Calculated properties

Crystal; Symmetry; Method; Remark; Formation energy [eV per atom]
monoclinic Ni₈GeSi₃; Pm; revTPSS; doubtful: it includes the strain energy of another functional's geometry; -0.6
Bi4PO4Cl; C2/m; GGA-PBEsol; -; -1.0